* reaction MoH(Cp)* → Mo(Cp)* + H* on Mo(111): RPBE//rev-vdW-DF2 activation energy from the adsorbed reactant 0.13 eV
* cyclopentadiene dehydrogenation (CpH* → (Cp)* + H*) on Si-terminated NbSi2(10-12): RPBE//rev-vdW-DF2 (remark: the surface itself rearranges) activation energy from the adsorbed reactant 0.87 eV, transition-state energy relative to the gas-phase reactant 0.62 eV